First-principles data

[B3LYP-D4/C-PCM] aqueous-phase scission of the silicon–germanium bond in SiH(GeH3)2-GeH3 (a molecular model for SiGe) by the NH2O⁻ ion, 1 M etchant, 3 more waters treated explicitly, associative channel (remark: this method missed its lab check; ωB97M-V's barriers for Ge and SiGe are far above those from measured etch rates): Gibbs energy rise at 25 °C (between the two points that set ωB97M-V's barrier) = 73.0 kJ/mol
[DFT-PBEsol] a single Rh adatom on monolayer 1T-PtSe2 (remark: the same calculation in r2SCAN+rVV10 missed its lab check on barriers): hopping diffusion barrier in the easiest direction = 0.560 eV